{"formula": "alpha-cristobalite SiO2 (101) surface carrying 4.9 × 10¹⁴ single silanols/cm²", "case": "band of the symmetric Ru-C stretch of CH bonded to two C and Ru (one mode per cell) at the reacting site after the step O-H* + RuCp2 → O-Ru(C5H5)* + CpH, 1.6 nm² cell", "xc": "r2SCAN+rVV10", "remark": "not checked against measurements; the product may have lower forms; less sure, as it couples to atoms that were held", "infrared intensity (per cell, field normal to the surface) [km/mol]": 9.6}
{"formula": "Si(111) slab with a single H atom adsorbed on every top-layer atom", "case": "band of the rock of CH3 bonded to Si (mixed with the antisymmetric Si-C stretch of CH3 bonded to Si; the 3rd highest in wavenumber of 3 such; 3 modes per cell) at the reacting site after the step Si-H* + SiMe3(NMe2) → Si-SiMe3* + HNMe2, 1.2 nm² cell", "xc": "GGA-PBEsol", "remark": "not checked against measurements; the product may have lower forms; rough, from few k-points", "infrared intensity (per cell, summed over both in-plane directions) [km/mol]": 10}
{"formula": "bare monoclinic HfO2(-111)", "case": "band of the rock of CH3 bonded to N (the 2nd highest in wavenumber of 3 such; 3 modes per cell) at the reacting site after the step SiMe3(NMe2) → SiMe3* + NMe2*, 1.3 nm² cell", "xc": "r2SCAN+rVV10", "remark": "not checked against measurements; the product may have lower forms", "infrared intensity (per cell, field normal to the surface) [km/mol]": 3.4}
{"formula": "β-Si3N4(0001) with 6.0 NH2 and 6.0 NH per nm²", "case": "band of the antisymmetric deformation of CH3 bonded to Si (4 modes per cell) at the reacting site after the step N-H* + SiMe3(NMe2) → N-SiMe2(NMe2)* + CH4, 1.5 nm² cell", "xc": "GGA-PBEsol", "remark": "not checked against measurements; the product may have lower forms", "infrared intensity (per cell, field normal to the surface) [km/mol]": 0.9}